First-principles data

DFT-PBEsol run on Mg₂ZnO₃ [C2/m] finished: lowest Γ-point phonon frequency excluding acoustic modes (imaginary reported as negative) = 153.2 1/cm, average lattice thermal conductivity at 300 K = 12.26 W m-1 K-1, average lattice thermal conductivity of the isotopically pure crystal at 300 K = 12.53 W m-1 K-1
PET-MAD-S 1.6 (machine-learned potential) run on Fr₂AsOCl₅ [I4mm] finished: G_Hill = 9.01 GPa, Young's modulus (Voigt–Reuss–Hill average) = 23.69 GPa, elastic tensor component C11 = 34.55 GPa, elastic tensor component C12 = 10.44 GPa, elastic tensor component C13 = 17.83 GPa, elastic tensor component C33 = 31.89 GPa